Calculations on Ba3SiS3O2 (space group Cmm2) with r²SCAN+D3(BJ) (remark: doubtful: the cell and its end members may not have kept one structure) yield an energy of mixing from Ba3SiO5 and Ba3SiS5 in the P-43m structure of -27.92 meV/atom.